DFT results

sX-LDA run on Ba4RhAsBrCl [P2/m] (remark: doubtful: it includes the strain energy of another functional's geometry) finished: mixing energy relative to Ba4RhAsBr2 and Ba4RhAsCl2 in the P2/m structure = -2.586 meV atom⁻¹